Simulation summary

formula, space group, method, result
intermetallic V2MoRu3, "P4/mmm, #123", r²SCAN, "near-Fermi-level density of states (DOS, window half-width ≈ 0.2 eV) 0.991 states/eV per atom"
La2Mn2Rh3B4 (lanthanum manganese rhodium boride), "Fmmm, #69", r²SCAN, ΔE_f -0.58 eV/atom